First-principles data

CaLa₄N₄ (I4/m, tetragonal), face: (0 0 1) by r²SCAN+rVV10 → {001} Wulff area fraction 3 %
YPd₄Al₈ (I4/mmm, tetragonal) by r²SCAN+rVV10 → {001} Wulff area fraction 0.7 %
Hg₂SnSiP₄ (I4̄, tetragonal) by r²SCAN+rVV10 → {001} Wulff area fraction 0.3 %
CeRuPN (P4/nmm) by r²SCAN → {001} Wulff area fraction 13 %